DFT results

At the PBEsol level, the band of the Si-O stretch of O bonded to La and Si (the lower in wavenumber of 2 such; one mode per cell) at the reacting site before the step La-O-H* + HfCl4 → La-O-HfCl3* + HCl (earlier: LaCp3 binds at O-H and loses Cp as CpH, then H2O replaces the grafted group's Cp with OH, releasing CpH (twice)) on α-cristobalite SiO2(101) with 4.9 single silanols per nm² (1.6 nm² cell) (remark: other bonds also changed, which the equation doesn't show) shows a mean length of the bonds involved in the stretch of 1.588 Å.